Computed values

compound & system & functional & remark & result \\
\hline
O_i in a supercell of m-HfO$_2$(010) between W(110) electrode slabs & 1.7 Å from the terminating plane of the electrode at interface 1, density per area 9.4×10¹³ cm⁻² & HSE & one site in one model & electrons donated by the defect to the electrode (Bader) -0.98; oxygen Bader charge -1.35 e \\
methylated a-SiO$_2$ (SiOCH model) with 2.8 Si-CH$_3$ and 1.4 OH per nm² & reaction O-H* + Mo(NtBu)2(NMe2)2 → O-Mo(NtBu)2(NMe2)* + HNMe2 (Mo(NtBu)2(NMe2)2 = bis(tert-butylimido)bis(dimethylamido)molybdenum), at a gas pressure of 10 Pa, in a 1.45 nm² simulation cell & transition-state theory on HSE06-D3(BJ)//r2SCAN+rVV10 & r2SCAN+rVV10 missed its lab check on sticking probabilities; one patch of a glass that a learned potential made; the slab may have a lower form & log10 of the site-normalized net reaction rate in s⁻¹ at 150 °C, with competing channels neglected 4.2; log10 of the site-normalized net reaction rate in s⁻¹ at 250 °C, with competing channels neglected 4.0; log10 of the site-normalized net reaction rate in s⁻¹ at 350 °C, with competing channels neglected 3.4; log10 of the site-normalized net reaction rate in s⁻¹ at 450 °C, with competing channels neglected 2.5 \\
H-terminated Si$_{0.5}$Ge$_{0.5}$(100)-(2×1) (one H per dimer atom) & gain peak (mostly the Ge-H stretch of GeH bonded to two Ge and Si) in the infrared difference spectrum (after less before, reacting groups only, field normal to the surface, 20 cm-1 line width) of the step Si-H* + Hf(NMe2)4 → Si-Hf(NMe2)3* + HNMe2, A$_{cell}$ = 1.2 nm² & r2SCAN+rVV10 & not checked against measurements; this method's intensities are noisy on Si and Ge, and weak ones by twofold or more; one random arrangement of the alloy; the product may have lower forms & IR intensity gain per cell, expressed as a single line of equal peak height 20 km/mol \\
hydroxylated (001) surface of anatase TiO$_2$ with 4.7 terminal OH groups per nm² & N atom (in C4H12N2Ti; bonded to 2 C and Ti, and to Ti of the surface) of the adsorbed product of the step O-H* + O-Ti(NMe2)3* → (O)2Ti(NMe2)2* + HNMe2 (earlier: Ti(NMe2)4 binds at O-H and loses NMe2 as HNMe2), coverage 0.78 × 10¹⁴ cm⁻² & r2SCAN on r2SCAN+rVV10 geometries & the real surface's full reconstruction is left out; the product may have lower forms & atoms-in-molecules (AIM) charge on N in the ground state -1.23 e; final-state partial charge on N from Bader analysis, including the charge of the core hole -1.20 e; screening electrons gained by the adsorbate with the core hole (Bader count, which overstates charge transfer) 0.32 \\